First-principles data

Compound & Space group & System & Functional & Ionization potential (IP) [eV] \\
\hline
rubidium hexafluorohafnate (Rb$_{2}$HfF$_{6}$) & P-3m1, No. 164 & (11-20) slab, d$_{slab}$ = 6.1 Å & PBEsol & 7.99 \\
LaY$_{4}$As$_{5}$ (lanthanum yttrium arsenide) & C2/m, No. 12 & (100) slab, d$_{slab}$ = 11.9 Å & BLYP & 3.36 \\
Sc$_{2}$MoO$_{6}$ (scandium molybdenum oxide) & P4$_{2}$/mnm, No. 136 & (001) slab, d$_{slab}$ = 9.3 Å & HISS & 5.93 \\
HfZrS$_{4}$ (hafnium zirconium sulfide) & C2/m, No. 12 & two-dimensional (2D) nanosheet, 1L & r2SCAN+D3(BJ) & 6.75 \\
PbSn$_{4}$S$_{5}$ (lead tin sulfide) & I4, No. 79 & (100) slab, d$_{slab}$ = 18.3 Å & MS1 & 4.55 \\
CsLaSTe & R3m, No. 160 & (11-20) slab, d$_{slab}$ = 6.7 Å & PBEsol & 3.91 \\
Ge$_{5}$S$_{2}$Se$_{2}$Te & Cm, No. 8 & (010) slab, d$_{slab}$ = 5.9 Å & rev-vdW-DF2 & 4.95 \\
YAgSe$_{2}$ (yttrium silver selenide) & P-42$_{1}$m, No. 113 & (100) slab, d$_{slab}$ = 13.2 Å & HSE06 & 6.44 \\
LaYO3 & R-3 & (10-11) surface, 9.8 Å film & r2SCAN & 4.20 \\
NaLi$_{2}$Sb (sodium lithium antimonide) & Fm-3m, No. 225 & (110) slab, d$_{slab}$ = 12.0 Å & HISS+SOC & 4.00 \\
MgBeSe$_{2}$ (magnesium beryllium selenide) & Cm, No. 8 & (010) slab, d$_{slab}$ = 5.8 Å & r2SCAN+D3(BJ)-ATM & 6.17 \\
CuAl$_{2}$AsSe$_{2}$ & I-4m2, No. 119 & (100) slab, d$_{slab}$ = 3.9 Å & r2SCAN & 4.90 \\
Ge$_{2}$Si & C2, No. 5 & (001) slab, d$_{slab}$ = 12.1 Å, hydrogen termination & PBEsol & 5.06 \\
Cd$_{4}$HgSeTe$_{4}$ & Imm2, No. 44 & (100) slab, d$_{slab}$ = 4.5 Å & HSE06 & 5.87 \\
CsBr & - & (10-10) film, about 13 Å thick, with Tl for the outermost Cs & N12 & 5.41 \\
BaHOCl & Pnma & (010) surface, 4.8 Å film & HSE12 & 7.23 \\